Calculated properties

DFT-r2SCAN gives interstitial He in Ta (Im-3m) (most stable site, He next to 4 Ta) a lowest of the three local vibrational mode energies of He (host atoms fixed) of 59 meV, an intermediate ħω of the three localized He modes in a rigid host lattice of 61 meV and an energy of the highest of the three local vibrational modes of He in a frozen host lattice of 61 meV.